VASP (PBEsol, Makov-Payne) run on three-coordinated O vacancy next to Nb and Si dopants in HfO2 (Δμ(O) = −3.4 eV) (remark: Fermi level 2 eV below the conduction edge) finished: formation energy = 2.40 eV